YIr$_{2}$Ga$_{2}$ [I4/mmm] / r2SCAN meta-GGA / resistivity times mean free path along worst axis: 18.6 ×10⁻¹⁶ Ω m²
NdIrP [I4$_{1}$md] / r2SCAN meta-GGA / resistivity times mean free path along worst axis: 23.3 ×10⁻¹⁶ Ω m²
Mo2Rh9Zn [P4/mmm] / r2SCAN meta-GGA / resistivity times mean free path along worst axis: 15.9 ×10⁻¹⁶ Ω m²
Co$_{2}$Zn$_{2}$B [P4/mbm] / r2SCAN meta-GGA / resistivity times mean free path along worst axis: 105 ×10⁻¹⁶ Ω m²
ScMg$_{3}$Pt$_{4}$ [Pmma] / r2SCAN meta-GGA / resistivity times mean free path along worst axis: 16.1 ×10⁻¹⁶ Ω m²
Zr$_{4}$Ni$_{2}$In$_{5}$ [P2/m] / r2SCAN meta-GGA / resistivity times mean free path along worst axis: 38.3 ×10⁻¹⁶ Ω m²
ScPd$_{9}$Bi$_{2}$ [P4/mmm] / r2SCAN meta-GGA / resistivity times mean free path along worst axis: 45.2 ×10⁻¹⁶ Ω m²
ZrPd [Cmcm] / r2SCAN meta-GGA / resistivity times mean free path along worst axis: 21.7 ×10⁻¹⁶ Ω m²
phosphorus [Imma] / r2SCAN meta-GGA / resistivity times mean free path along worst axis: 92.8 ×10⁻¹⁶ Ω m²
Ta$_{2}$RuPd$_{6}$ [C2/m] / r2SCAN meta-GGA / resistivity times mean free path along worst axis: 17.8 ×10⁻¹⁶ Ω m²
Ba$_{3}$Pt$_{2}$Au [Cmmm] / r2SCAN meta-GGA / resistivity times mean free path along worst axis: 31.1 ×10⁻¹⁶ Ω m²
La4Ag3Sn [I4/mmm] / r2SCAN meta-GGA / resistivity times mean free path along worst axis: 24.7 ×10⁻¹⁶ Ω m² / spin polarisation of current: 10 %